DFT results

SrLa₃Mg₄ (Pmmm, no. 47) / r²SCAN / resistivity times mean free path along worst axis: 29.2 ×10⁻¹⁶ Ω m²
MgAg₂Ga₂ (R-3m, no. 166) / r²SCAN / resistivity times mean free path along worst axis: 11.9 ×10⁻¹⁶ Ω m²
Ca₃Pd₇Zn₂ (R-3m, no. 166) / r²SCAN / resistivity times mean free path along worst axis: 22.2 ×10⁻¹⁶ Ω m²
Y₈CP₃Se₄ (R-3m, no. 166) / r²SCAN / resistivity times mean free path along worst axis: 29.9 ×10⁻¹⁶ Ω m²